r2SCAN+rVV10 gives H6TeO6 (P21/c) an effective mass of electrons in the [101] direction of 0.51 m₀, an electron effective mass along [010] of 0.64 m₀ and an effective mass m_n* for electrons 15° away from [10−1] of 0.70 m₀.
r2SCAN meta-GGA predicts that InSbF6 (C2/m) has an electron m* at 19° relative to the c axis of 0.56 m₀, an electron effective mass along [010] of 0.58 m₀ and an electron effective mass m* along a direction tilted 19° from the reciprocal axis a* of 0.69 m₀.
r2SCAN meta-GGA gives Li4RuH6 (R-3c) an effective mass of conduction electrons within the a–b plane of 0.75 m₀ and an electron effective mass along c of 0.77 m₀.
r2SCAN+rVV10 predicts that Na3La2NpTe6 (C2/m) has an electron effective mass along [010] of 0.53 m₀, a conduction-band effective mass at 18° from the a axis of 0.55 m₀ and an electron effective mass at 18° from c* of 0.61 m₀.
r2SCAN meta-GGA gives CsLiCdF4 (P21/m) an electron effective mass at 7° from c* of 0.67 m₀ and an electron effective mass perpendicular to that direction of 0.56 m₀.
r2SCAN meta-GGA gives La2TeO6 (P21/c) an electron effective mass along [010] of 0.89 m₀, an electron effective mass m_e* along the a direction of 0.99 m₀ and a m_e* (⊥ ab) of 1.2 m₀.
r2SCAN meta-GGA gives monoclinic double perovskite Sr2ScNbO6 a m_e* (⊥ ab) of 0.88 m₀, an electron effective mass along [010] of 0.95 m₀ and an electron effective mass m_e* along the a direction of 1.0 m₀.
r2SCAN+rVV10 gives K2CeScTe4 (P2/m) an electron effective mass along [010] of 0.56 m₀, an electron effective mass m* along a direction tilted 6° from the reciprocal axis a* of 0.86 m₀ and an electron m* at 6° relative to the c axis of 1.4 m₀.